DFT results

Q: What does HSE06 give for As-for-Ga substitution near the interface of pseudomorphic In0.5Ga0.5As on InP(001) (2.3-Å depth into In0.5Ga0.5As relative to interface 1, bonded to 4 As atoms) (remark: one site in one model; this method missed its lab check)?
A: The vertical charge transition level above the In0.5Ga0.5As VBM (charge +1 → 0) is 0.59 eV, the ionic relaxation energy in charge state 0 after a vertical transition from charge state +1 is 0.13 eV, the vertical charge transition level above the In0.5Ga0.5As VBM (charge 0 → +1) is 0.34 eV, the ionic relaxation energy in charge state +1 after a vertical transition from charge state 0 is 0.13 eV and the mass-weighted structural difference between the equilibrium geometries in charge states +1 and 0 is 1.9 amu^½ Å.